Computed values

A neutral S vacancy in SrSc2S4 (Pnma) (site 4c at 0.38 0.25 0.53, S-rich) was studied in r2SCAN meta-GGA, where its defect formation energy equals 4.30 eV.